Computed values

DFT (r2SCAN) run on melt-quenched amorphous InGaZnO4 (quench rate 270 K/ps), O atom (bonded to 2 In and 2 Ga; 3.16 Å from the defect) at an O vacancy holding one H (charge -1; as H on metal; the missing O was bonded to 2 In and 1 Ga; nearest metals Zn at 1.7 Å, In at 2.0 Å, In at 2.5 Å, Zn at 3.0 Å and Ga at 3.5 Å) (remark: not checked against measurements; a learned potential made the glass; it may ionize in a larger cell; metals trap two of the electrons, and in HSE06 such forms are almost never as stable as charge +1; without the cell's charged background, about 0.2 eV higher per unit of positive charge; with the core hole its sign may differ) finished: O 1s binding energy shift in the initial-state approximation, relative to the O mean in the pristine film = 0.51 eV, initial-state chemical shift of the O 1s XPS binding energy from the same atom's defect-free value = 0.06 eV